clean α-Al2O3(0001), surface Al atom (bonded to 3 O, and to I of the adsorbate; 0.4 Å above the adsorbate-free surface's top heavy atom; one of 3 alike) beside intact adsorbed HfI4, areal coverage of 0.73 per square nanometer by r2SCAN ΔSCF on r2SCAN+rVV10 geometries (remark: its lab check passed, but had no case like this; at best metastable, as a reacted form is lower) -> Al 2p3/2 binding energy shift relative to the substrate peak 0.17 eV, Al 2p3/2 CLS in the initial-state approximation, relative to the substrate peak 0.23 eV, ΔBE_final(Al 2p3/2) vs. substrate peak -0.06 eV